compound, space group, theory, result
FeAsP, "P2/m, monoclinic", DFT-r2SCAN, nearest neighbours (Fe–P) 2.29 Å; nearest neighbours (Fe–As) 2.31 Å
Y₃Cu₇Zn₂, "R3̄m, rhombohedral", DFT-r2SCAN, "electrons per atom (filled shells, Y 4d) 2.4; band centre from the Fermi level (filled shells, Y 4d) -2.28 eV; electrons per atom (filled shells, Cu 3d) 9.7; band centre from the Fermi level (filled shells, Cu 3d) -3.24 eV; electrons per atom (filled shells, Zn 3d) 10; band centre from the Fermi level (filled shells, Zn 3d) -7.58 eV"
Fr₂B₂S₅, "Cmcm, orthorhombic", r2SCAN+SOC, valence spin splitting 0.00 meV; valence spin splitting coefficient α 0.00 eV Å; conduction spin splitting 0.00 meV; conduction spin splitting coefficient α 0.00 eV Å
Zr₅AlSn₂, "I4/mcm, tetragonal", DFT-r2SCAN, states at the Fermi level 0.83 per eV per atom
Cs₂RbTiBr₆, "Pmmn, orthorhombic", r2SCAN+U+rVV10, hole mass (along a) 4.3 m_e; hole mass (along b) 5.2 m_e; hole mass (along c) 17 m_e
Sr₂ZnGa₃Al₄, "P4̄m2, tetragonal", DFT-r2SCAN, interband ε2 (0.5 eV) 42; interband ε2 (0.75 eV) 29; interband ε2 (1 eV) 19; interband ε2 (1.25 eV) 19; interband ε2 (1.5 eV) 20; interband ε2 (2 eV) 28
Ca₂MnGaO₅, "Pnma, orthorhombic", r2SCAN+U, "electrons per atom (filled shells, Mn 3d) 4.9; band centre from the Fermi level (filled shells, Mn 3d) -4.04 eV; electrons per atom (filled shells, Ga 4s) 0.5; band centre from the Fermi level (filled shells, Ga 4s) -6.88 eV; electrons per atom (filled shells, Ga 4p) 0.8; band centre from the Fermi level (filled shells, Ga 4p) -4.61 eV"
TiSn₂V₃(PO₄)₆, "P1, triclinic", r2SCAN+U, net moment 0.14 μB per atom